Calculated properties

[DFT-PBEsol] VIr2Al8 [Immm]: density of states within about 0.4 eV of the Fermi level = 0.228 states/eV per atom, shear modulus (Hill average) = 96.53 GPa, Young's modulus (Hill average) = 237.8 GPa, Poisson's ratio (Hill average) = 0.232, longitudinal speed of sound in a polycrystal = 6.472 km/s, transverse speed of sound in a polycrystal = 3.824 km/s
[DFT-r2SCAN] BaCa2Mg [C2/m]: density of states within about 0.4 eV of the Fermi level = 1.053 states/eV per atom
[rev-vdW-DF2] TiTaSn₄ intermetallic [I4/mcm, #140]: density of states within about 0.4 eV of the Fermi level = 0.678 states/eV per atom
[AM05] La₃ScSn₁₂ intermetallic [P4/mmm, #123]: density of states within about 0.4 eV of the Fermi level = 0.560 states/eV per atom